Formula & Space group & Functional & Interband contribution to ε$_{2}$ at 0.5 eV & Interband contribution to ε$_{2}$ at 0.75 eV & Interband contribution to ε$_{2}$ at 1 eV & Interband contribution to ε$_{2}$ at 1.25 eV & Interband contribution to ε$_{2}$ at 1.5 eV & Interband contribution to ε$_{2}$ at 2 eV \\
\hline
cubic WMo & Fd$\bar{3}$m & r2SCAN & 28 & 26 & 23 & 19 & 21 & 27 \\